First-principles data

Q: What does r2SCAN+rVV10 give for KPtGa6 (P4/mmm, No. 123)?
A: The modulus of rigidity is 29 GPa and the Young modulus is 77 GPa.

Q: What does r2SCAN give for Zr(CN2)2 (P4_2/mnm, No. 136)?
A: The formation enthalpy is -0.55 eV/atom.

Q: What does r2SCAN give for the (21-34) surface of La3YO6 (R-3) (remark: on (21−34), next to La and O)?
A: The activation barrier Ea for dissociative adsorption of H2(g) calculated with the r2SCAN functional is 0.19 eV, the activation barrier Ea for H2(ads) dissociation calculated with the r2SCAN functional is 0.31 eV, the ETS(H2 dissociation, r²SCAN) is 0.19 eV and the r2SCAN dissociative adsorption energy of H2 (adjacent fragments) is -0.15 eV.

Task: estimate the B3LYP result for BiCu16Zn7AlGe7S32 (Cm, No. 8).
Answer: net magnetic moment μ 0.00 Bohr magnetons per atom

Q: What does r2SCAN give for the (0 0 1) surface plane of BaPd2Si2 (P4/mmm, No. 123)?
A: The vacuum work function is 1.74 eV.

Q: What does r2SCAN give for K2Zn13Te14 (P-4m2)?
A: The modulus of rigidity is 23 GPa and the Young modulus is 57 GPa.

Task: estimate the r2SCAN result for Zn3ScN3 (P-3m1).
Answer: formation enthalpy -0.59 eV/atom

Q: What does r2SCAN give for a neutral vacancy on the Mg sublattice in Mg5PdCd4Si10P20 (I-4, No. 82)?
A: The M_tot(with vacancy) − M_tot(pristine) is 0.00 μB.